Calculated properties

Compound	Functional	Remark	Φ$_{Bn}$ [eV]	Φ$_{Bp}$ [eV]
P4/mmm CoPt(001) on Aem2 Bi$_2$TeO$_5$(100)	r²SCAN+rVV10 with HSE06 band edges	this method failed a lab check: a barrier's change between two metals on one substrate	0.62	2.46
P$\bar{6}$m2 ZrTe(10$\bar{1}$0) on P2$_1$/m HfS$_3$(001)	r²SCAN+rVV10 with HSE06 band edges	this method failed a lab check: a barrier's change between two metals on one substrate	0.21	1.73
V$_3$Pt deposited on ZnTe(001)	r²SCAN with HSE06 band edges	this method failed its lab check	1.53	0.43
Fd$\bar{3}$m LaPt$_2$(110) on Pnma YF$_3$(010)	r²SCAN+rVV10 with HSE06 band edges	this method failed a lab check: a barrier's change between two metals on one substrate	2.98	7.34